First-principles data

compound & space group & case & theory & calculated band gap [eV] \\
\hline
AgCuCl2 & R3m & at 6 GPa & r2SCANh & 1.64 \\